Calculated properties

- Ga1 In1 N3 Y1 in No. 4, (100) facet, d_slab = 10.6 Å: DFT-LDA E_vac − E_VBM 5.99 eV
- Ge1 Si2 Sn1 in No. 40, (100) facet, H-capped slab of thickness 10.0 Å: GGA-PBEsol E_vac − E_VBM 4.48 eV
- Br4 Cl2 Rb2 Te1 in No. 87, (101) facet, d_slab = 18.3 Å: GGA-PBEsol E_vac − E_VBM 6.03 eV
- In4NP3, (11-20) film, about 10 Å thick: DFT-LDA E_vac − E_VBM 5.37 eV
- Ge1 O4 Sn1 in No. 12, (001) facet, d_slab = 22.3 Å: GGA-PBEsol E_vac − E_VBM 8.28 eV
- Pd1 Pt2 Se6 in No. 162, 2D form, 2L: DFT-LDA E_vac − E_VBM 5.06 eV
- Ge in No. 136, (101) facet, H-capped slab of thickness 9.7 Å: r²SCAN E_vac − E_VBM 5.19 eV
- At1 N1 Th1 in No. 129, 2D form, 2L: rVV10 E_vac − E_VBM 5.68 eV